When an ordered monolayer of the thiol C6HF5S (R-SH → RS* + ½ H2, R = pentafluorophenyl) on Cu(100) (clean surface) (2.63 molecules per nm², 1 per cell) is calculated with rev-vdW-DF2 (remark: this kind of calculation missed its lab check; without the metal adatoms that real thiolates bind; such changes were mostly too negative), the WF shift vs. uncoated substrate is 0.25 eV.
We ran rev-vdW-DF2 on an ordered monolayer of the aminosilane C10H12F5NSi (O-H* + R-SiMe2(NMe2) → O-SiMe2R* + HNMe2, R = pentafluorophenyl) on hydroxylated (0001) surface of α-quartz SiO2 (geminal silanols, 9.7 OH/nm²) (3.25 molecules per nm², 2 per cell) (remark: this kind of calculation missed its lab check; such changes were mostly too negative; includes a rearrangement of the surface) and found that its work function shift relative to the uncoated surface, from the vacuum potential step in the absence of band bending is 0.08 eV.
When an ordered monolayer of the thiol C10H5F17S (R-SH → RS* + ½ H2, R = 1H,1H,2H,2H-perfluorodecyl) on bare WC(0001), ending in W (2.73 molecules per nm², 1 per cell) is calculated with BEEF-vdW on rev-vdW-DF2 geometries (remark: this kind of calculation missed its lab check; such changes were mostly too negative), the WF shift vs. uncoated substrate is -1.26 eV.
We ran optB88-vdW on rev-vdW-DF2 geometries on an ordered monolayer of the carboxylic acid C12H22O2 (R-COOH → RCOO* + ½ H2, R = undec-10-enyl) on Mo(110) (clean surface) (3.58 molecules per nm², 1 per cell) (remark: this kind of calculation missed its lab check; such changes were mostly too negative; noisy by about 0.05 eV; a carboxylate has bent over, and binds through its carbon too) and found that its WF shift vs. uncoated substrate is -0.55 eV.
When an ordered monolayer of the sulfonic acid C18H38O3S (R-SO3H → RSO3* + H*, R = octadecyl, H* on a surface anion) on clean α-Al2O3(1-102) surface (4.11 molecules per nm², 1 per cell) is calculated with r2SCAN+rVV10 on rev-vdW-DF2 geometries (remark: this kind of calculation missed its lab check; such changes were mostly too negative), the work function shift relative to the uncoated surface, from the vacuum potential step in the absence of band bending is -1.10 eV.
We ran optB88-vdW on rev-vdW-DF2 geometries on an ordered monolayer of the thiol C12H23F3S (R-SH → RS* + ½ H2, R = 12,12,12-trifluorododecyl) on Ta(110) (clean surface) (3.72 molecules per nm², 2 per cell) (remark: this kind of calculation missed its lab check; such changes were mostly too negative; noisy by about 0.05 eV) and found that its WF shift vs. uncoated substrate is -1.14 eV.
We ran rev-vdW-DF2 on an ordered monolayer of the phosphonic acid C7H9O3P (R-PO(OH)2 → RPO3H* + ½ H2, R = benzyl) on Au(111) (clean surface) (3.92 molecules per nm², 2 per cell) (remark: this kind of calculation missed its lab check; such changes were mostly too negative; without the herringbone reconstruction) and found that its WF shift vs. uncoated substrate is -0.68 eV.
We ran r2SCAN+rVV10 on rev-vdW-DF2 geometries on an ordered monolayer of the carboxylic acid C7H5F9O2 (R-COOH → RCOO* + H*, R = 1H,1H,2H,2H-perfluorohexyl, H* on a surface anion) on bare GaN(10-10) surface (3.04 molecules per nm², 1 per cell) (remark: this kind of calculation missed its lab check; such changes were mostly too negative) and found that its work function shift relative to the uncoated surface, from the vacuum potential step in the absence of band bending is 0.08 eV.
When an ordered monolayer of the carboxylic acid C9H18O2 (R-COOH → RCOO* + H*, R = octyl, H* on a surface anion) on bare tetragonal SrTiO3(001), TiO2-ended (3.3 molecules per nm², 1 per cell) is calculated with BEEF-vdW on rev-vdW-DF2 geometries (remark: this kind of calculation missed its lab check; such changes were mostly too negative), the work function shift relative to the uncoated surface, from the vacuum potential step in the absence of band bending is -0.90 eV.
When an ordered monolayer of the sulfonic acid C10H5F17O3S (R-SO3H → RSO3* + H*, R = 1H,1H,2H,2H-perfluorodecyl, H* on a surface anion) on adsorbate-free monoclinic ZrO2(001) surface (2.48 molecules per nm², 2 per cell) is calculated with rev-vdW-DF2 (remark: this kind of calculation missed its lab check; such changes were mostly too negative; the surface may rebuild to a lower form; includes a rearrangement of the surface), the work function shift relative to the uncoated surface, from the vacuum potential step in the absence of band bending is -0.24 eV.
When an ordered monolayer of the carboxylic acid C7H6O2 (R-COOH → RCOO* + ½ H2, R = phenyl) on bare Pd(111) (5.09 molecules per nm², 2 per cell) is calculated with optB88-vdW on rev-vdW-DF2 geometries (remark: this kind of calculation missed its lab check; r2SCAN+rVV10's magnetism here may be an artefact; such changes were mostly too negative; noisy by about 0.05 eV; without spin, though the layer may be magnetic), the WF shift vs. uncoated substrate is -1.60 eV.
When an ordered monolayer of the silanetriol C6H8O3Si (O-H* + R-Si(OH)3 → O-Si(OH)2R* + H2O, R = phenyl) on hexagonal 4H-SiC(0001) with one OH per top-layer Si (3.49 molecules per nm², 2 per cell) is calculated with r2SCAN+rVV10 on rev-vdW-DF2 geometries (remark: this kind of calculation missed its lab check; on the hexagonally stacked one of this polytype's two terraces; such changes were mostly too negative; the silanes aren't cross-linked; the uncoated slab has two close forms, which differ in work function), the work function shift relative to the uncoated surface, from the vacuum potential step in the absence of band bending is -0.06 eV.
We ran optB88-vdW on rev-vdW-DF2 geometries on an ordered monolayer of the carboxylic acid C7H5F9O2 (R-COOH → RCOO* + ½ H2, R = 1H,1H,2H,2H-perfluorohexyl) on Ag(111) (clean surface) (2.78 molecules per nm², 1 per cell) (remark: this kind of calculation missed its lab check; such changes were mostly too negative; noisy by about 0.05 eV) and found that its WF shift vs. uncoated substrate is 1.21 eV.
When an ordered monolayer of the sulfonic acid C10H5F17O3S (R-SO3H → RSO3* + H*, R = 1H,1H,2H,2H-perfluorodecyl, H* on a surface anion) on bare AlN(10-10) surface (3.24 molecules per nm², 1 per cell) is calculated with rev-vdW-DF2 (remark: this kind of calculation missed its lab check; such changes were mostly too negative), the work function shift relative to the uncoated surface, from the vacuum potential step in the absence of band bending is 0.05 eV.
When an ordered monolayer of the sulfonic acid C6H6O3S (R-SO3H → RSO3* + H*, R = phenyl, H* on a surface anion) on clean wz-ZnO(10-10) surface (3.98 molecules per nm², 2 per cell) is calculated with BEEF-vdW on rev-vdW-DF2 geometries (remark: this kind of calculation missed its lab check; such changes were mostly too negative), the work function shift relative to the uncoated surface, from the vacuum potential step in the absence of band bending is -0.66 eV.
We ran BEEF-vdW on rev-vdW-DF2 geometries on an ordered monolayer of the alkyne C14H26 (R-C≡CH → RCC* + ½ H2, R = dodecyl) on bare RuAl(110) (3.99 molecules per nm², 1 per cell) (remark: this kind of calculation missed its lab check; r2SCAN+rVV10's magnetism here may be an artefact; such changes were mostly too negative) and found that its WF shift vs. uncoated substrate is -0.65 eV.